Calculated properties

[rev-vdW-DF2] CH3CH(CH3)CH3 on the Al/Cu-terminated η2-CuAl(001) surface, with a the longest and b the shortest cell axis (remark: this method missed its lab check on binding energies): harmonic-oscillator adsorption free energy at 10 Pa, 200 °C = 0.69 eV, harmonic-oscillator adsorption free energy at 10 Pa, 300 °C = 0.91 eV, harmonic-oscillator adsorption free energy at 10 Pa, 400 °C = 1.12 eV
[r2SCAN+rVV10//rev-vdW-DF2] CH2CCHCCH on the (100) surface of iridium (remark: the same calculation in rev-vdW-DF2 missed its lab check on binding energies): harmonic-oscillator adsorption free energy at 10 Pa, 200 °C = -4.81 eV, harmonic-oscillator adsorption free energy at 10 Pa, 300 °C = -4.48 eV, harmonic-oscillator adsorption free energy at 10 Pa, 400 °C = -4.15 eV
[rev-vdW-DF2] Al(iPr-amd)Cl2 adsorbed on the aluminum-terminated NiAl(100) slab, iPr-amd: N,N'-diisopropylacetamidinate (remark: this method missed its lab check on binding energies): harmonic-oscillator adsorption free energy at 10 Pa, 200 °C = -1.01 eV, harmonic-oscillator adsorption free energy at 10 Pa, 300 °C = -0.67 eV, harmonic-oscillator adsorption free energy at 10 Pa, 400 °C = -0.33 eV
[optB88-vdW//rev-vdW-DF2] PH3 adsorbed on Si-terminated hexagonal MoSi2(10-11) (remark: the same calculation in rev-vdW-DF2 missed its lab check on binding energies): harmonic-oscillator adsorption free energy at 10 Pa, 200 °C = 0.31 eV, harmonic-oscillator adsorption free energy at 10 Pa, 300 °C = 0.55 eV, harmonic-oscillator adsorption free energy at 10 Pa, 400 °C = 0.79 eV
[RPBE//rev-vdW-DF2] Al(CH3)ClF/RuAl(110) with mixed Al/Ru termination (remark: the same calculation in rev-vdW-DF2 missed its lab check on binding energies): harmonic-oscillator adsorption free energy at 10 Pa, 200 °C = 0.34 eV, harmonic-oscillator adsorption free energy at 10 Pa, 300 °C = 0.61 eV, harmonic-oscillator adsorption free energy at 10 Pa, 400 °C = 0.87 eV
[r2SCAN+rVV10//rev-vdW-DF2] cod adsorbed on Al/Cu-terminated θ-CuAl2(101), cod: 1,5-cyclooctadiene (remark: the same calculation in rev-vdW-DF2 missed its lab check on binding energies): harmonic-oscillator adsorption free energy at 10 Pa, 200 °C = 0.53 eV, harmonic-oscillator adsorption free energy at 10 Pa, 300 °C = 0.78 eV, harmonic-oscillator adsorption free energy at 10 Pa, 400 °C = 1.02 eV
[optB88-vdW//rev-vdW-DF2] Ni(CO)4 adsorbed on Al-terminated Ni2Al3(10-11) (remark: the same calculation in rev-vdW-DF2 missed its lab check on binding energies): harmonic-oscillator adsorption free energy at 10 Pa, 200 °C = -0.89 eV, harmonic-oscillator adsorption free energy at 10 Pa, 300 °C = -0.58 eV, harmonic-oscillator adsorption free energy at 10 Pa, 400 °C = -0.27 eV
[r2SCAN+rVV10//rev-vdW-DF2] adsorbed Al(Me-amd)(C2H5)2 on IrAl(110) with Al/Ir termination, Me-amd: N,N'-dimethylacetamidinate (remark: the same calculation in rev-vdW-DF2 missed its lab check on binding energies): harmonic-oscillator adsorption free energy at 10 Pa, 300 °C = -0.32 eV, harmonic-oscillator adsorption free energy at 10 Pa, 400 °C = 0.04 eV